First-principles data

With DFT-PBEsol, we obtain for ZrSi2N4 (#6) a density of 3.918 g/cm³, a mean distance to the nearest neighbour of 1.781 Å, a lattice constant a of 7.838 Å, a lattice constant b of 3.059 Å, a lattice constant c of 7.903 Å and a β of the conventional cell of 114.5 °.

With DFT-PBEsol, we obtain for Li2NbBiO6 (#146) a density of 5.800 g/cm³, a mean distance to the nearest neighbour of 2.015 Å, a lattice constant a of 5.346 Å, a lattice constant c of 14.29 Å and a mean distance from the Li site to its 6 nearest neighbours of 2.206 Å.

With DFT-PBEsol, we obtain for Mn2P (#189) a density of 7.003 g/cm³, a mean distance to the nearest neighbour of 2.293 Å, a lattice constant a of 5.998 Å, a lattice constant c of 3.216 Å and a mean distance from the Mn site to its first shell of neighbours of 2.502 Å. When Mn2P (P-62m) is measured, the density is 6.32 g/cm³ (Fe2P type) and a = 6.08, c = 3.45 Å (Fe2P type).

Calculations on GeSn9 (#160) with DFT (LDA) yield a density of 5.794 g/cm³, a mean distance to the nearest neighbour of 2.747 Å, a lattice constant a of 4.521 Å, a lattice constant c of 55.42 Å and a mean distance from the Sn site to its 4 nearest neighbours of 2.778 Å.

Calculations on AlIn3Sb2As2 (#6) with DFT-PBEsol yield a density of 5.301 g/cm³, a mean distance to the nearest neighbour of 2.602 Å, a lattice constant a of 6.203 Å, a lattice constant b of 4.396 Å, a lattice constant c of 8.786 Å and a β of the conventional cell of 90.18 °.

With DFT-PBE, we obtain for ZnSnN2 (#216) a density of 6.247 g/cm³, a mean distance to the nearest neighbour of 2.062 Å and a lattice constant a of 9.663 Å.

With DFT-PBE, we obtain for CuGaSi (#215) a density of 5.465 g/cm³, a mean distance to the nearest neighbour of 2.475 Å and a lattice constant a of 5.810 Å.

With PBE+D3(BJ), we obtain for Bi3Te2O (#164) a density of 8.966 g/cm³, a mean distance to the nearest neighbour of 2.857 Å, a lattice constant a of 4.078 Å, a lattice constant c of 23.10 Å and a mean distance from the O site to its 3 nearest neighbours of 2.369 Å.